DFT results

formula & symmetry & functional & mean nearest-neighbour (NN) distance of silicon for a coordination number of 12 [Å] \\
\hline
Cu$_{12}$Sn$_2$SiGe & Fmm2 & DFT-PBE & 2.621 \\
Ti$_3$Ni$_3$CdSi$_2$ & Amm2 & DFT-PBEsol & 2.693 \\